| Crystal | Case | Functional | Remark | Result |
|---|---|---|---|---|
| α-cristobalite SiO2(101) with 4.9 single silanols per nm² | surface O atom (bonded to Si, and to Zn of the adsorbate; 0.3 Å below the adsorbate-free surface's top heavy atom) beside the adsorbed product of the step O-ZnMe* + H → O-Zn(CH2)* + H2 (earlier: ZnMe2 binds at O-H and loses Me as CH4), coverage 0.61 per nm² | HSE06 ΔSCF on r2SCAN+rVV10 geometries | its lab check passed, but had no case like this; the product may have lower forms | core-level O 1s binding energy (from the vacuum level of the adsorbate-free surface, calibrated to one measured line) 536.69 eV; core-level O 1s binding-energy shift (relative to the substrate's own line) -1.26 eV |
| hydroxyl-covered anatase TiO2(001) with a terminal OH density of 4.7 × 10¹⁴ cm⁻² | surface O atom (bonded to Ti, and to Si of the adsorbate; accepting an H bond from O; 0.1 Å above the adsorbate-free surface's top heavy atom) beside the adsorbed product of the step O-H* + SiH2(NEt2)2 → O-SiH2(NEt2)* + HNEt2, adsorbate coverage of 0.78 per nm² | r2SCAN ΔSCF on r2SCAN+rVV10 geometries | its lab check passed, but had no case like this; the real surface's full reconstruction is left out; the product may have lower forms | core-level O 1s binding energy (from the vacuum level of the adsorbate-free surface, calibrated to one measured line) 536.28 eV; core-level O 1s binding-energy shift (relative to the substrate's own line) 0.63 eV; initial-state part of the O 1s shift (relative to the substrate's own line) -0.18 eV; final-state (screening) part of the O 1s shift (relative to the substrate's own line) 0.81 eV |